optB86b-vdW predicts that FSbSe₂Sr (P4/nmm) has a density ρ of 5.32 g cm⁻³, an energy above the convex hull of competing phases of 3 meV/atom and a density of states at the Fermi level of 0.01 per eV per atom.
r2SCAN gives Lu₃Pd₄ (R3̄) a density ρ of 11.69 g cm⁻³, an energy above the convex hull of competing phases of -7 meV/atom, an E_coh of 5.17 eV atom⁻¹ and a density of states at the Fermi level of 0.36 per eV per atom.
r2SCAN predicts that Bi₃Ca₃Pd₂ (Cmcm) has an average interband ε_2 from 800 to 2500 nm of 16.6, a spectrally averaged (700–1350 nm) volume-normalised absorption of a small nanosphere in water of 6.3 μm² per μm³ and a spectrally averaged (400–700 nm) volume-normalised absorption of a small nanosphere in water of 15.5 μm² per μm³.
r²SCAN+rVV10 gives Ge₃Y (Cmcm) a density ρ of 6.23 g cm⁻³, an energy above the convex hull of competing phases of 31 meV/atom, an E_coh of 4.64 eV atom⁻¹ and a density of states at the Fermi level of 0.29 per eV per atom.
r²SCAN with independent particles and HSE06's gap, at long wavelengths gives As₄Ba₃Si₂ (C2/c) an IPA birefringence Δn(0) in the static limit of 0.199 and a zero-frequency IPA refractive index n(0) of 2.95.
PBEsol gives Ac₅GeTe₄ (I4/m) an elastic shear modulus of 26 GPa and a Young's modulus of elasticity of 68 GPa.
Boltzmann equation in r²SCAN+U, with Ta's mass set to 92.9 predicts that FeMg₂O₈Ta₂ (C2/c) (temperature: 300, mass of: Ta, mass: 92.9) has a mean fractional linewidth ⟨Γ/ω⟩ at room temperature from the phonon BTE (r2SCAN+U, one element assigned a different mass) of 1.70 %, a fraction of κ_L due to wave-like tunneling at room temperature from the r2SCAN+U Boltzmann transport equation with one element's atomic mass altered of 12.00 %, a 4ph share of the total scattering rate of heat-carrying phonons at room temperature (r2SCAN+U phonon BTE, mass substitution on one element) of 5.0 % and a mean free path above which phonons carry half of the heat at room temperature (Boltzmann transport equation, r²SCAN+U, altered mass for one element) of 23.8 nm.
r2SCAN predicts that PdSr (Cmcm) has a magnetic moment of 0.0 Bohr magnetons per atom.
r2SCAN gives AlMnTh (Imma) a volume of 21 Å3/atom.
r²SCAN+rVV10, from the Fermi surface gives Cs2HgAsI6 (Fm-3m) a mean intraband plasma frequency of 2.73 eV.
r²SCAN, harmonic gives Na₂O₇Sn₃ (Pnma) a min. optical phonon freq. at Γ (DFT-r2SCAN, neg. if imag.) of 11 cm⁻¹, a max. phonon frequency at q = 0 (r2SCAN, without NAC) of 767 cm⁻¹, a lowest cell-doubling phonon frequency (r2SCAN, negative if imaginary) of 12 cm⁻¹, a largest imaginary phonon frequency (r2SCAN, given as negative, 0 if none) of 0 cm⁻¹, a maximum phonon energy ħω_max (r²SCAN) of 769 cm⁻¹ and a mode-averaged phonon frequency ω_avg from the r2SCAN meta-GGA of 336 cm⁻¹.
Meep, on r²SCAN predicts that hcp Co has an extinction ratio of the wire-grid polariser at a wavelength of 193 nm of 9.6 dB and a transmission of the wire grid at 193 nm of 22 %.
r2SCAN predicts that the (101) surface of RbAg2AsS4 (I-42m) has a surface energy per unit area of 0.2 J/m².
r2SCAN predicts that MgNd₂Ni₂ (P4/mbm) has an intraband plasma energy at the r2SCAN level of 3.29 eV, a line resistivity at 8 nm linewidth and 300 K (square cross-section, r2SCAN) of 59.6 uOhm cm, a phonon contribution to the resistivity at 77 K (Ziman formula, r2SCAN meta-GGA) of 10.74 uOhm cm, a τ_Drude (300 K, r2SCAN) of 8.4 fs, a phonon-limited temperature coefficient of resistivity α (r2SCAN, 300 K) of 0.347 % per K and a ρ_max/ρ_min over crystal directions of 1.26.
r2SCAN predicts that Al₂Au₂Sn (P6₃/mmc) has an elastic shear modulus of 36 GPa and a Young's modulus of elasticity of 98 GPa.
r2SCAN gives Fe₂Li (Fd3̄m) an elastic shear modulus of 46 GPa and a Young's modulus of elasticity of 116 GPa.
PBEsol gives Au₄CaPd₂ (I4/mmm) a magnetic moment of 0.0 Bohr magnetons per atom.
r²SCAN+rVV10 predicts that the (010) surface of In₂PbSe₂Te₂ (Cccm) has a surface energy per unit area of 0.3 J/m².
r²SCAN+rVV10 predicts that GeTe₄Zn₂ (I4̄2m) has an elastic shear modulus of 20 GPa and a Young's modulus of elasticity of 50 GPa.
phonons at Γ and the response to a field (r²SCAN) gives chalcopyrite As₂MgSi a static relative permittivity supplied to AMSET of 10.8 and an effective polar optical phonon energy of 44 meV.
r2SCAN predicts that the (310) surface of A15 Mo3Ge (Pm-3n) has a surface energy per unit area of 2.7 J/m².
anisotropic Eliashberg theory in PBEsol gives La2ZnBi4 (P-4m2) a T_c obtained by solving the anisotropic Eliashberg equations of 0.0 K.
r2SCAN gives Al₃Ca₂Li (R3̄m) a ρ(300 K) of 21 uOhm cm.
HSE06 gives Ba2HfTiO6 (P4mm) a computed energy gap of 4.1 eV. When BaHf0.5Ti0.5O3 (alloy, amorphous) is measured, the optical gap is 4.6 eV (film, direct allowed transition fit, spectroscopic ellipsometry).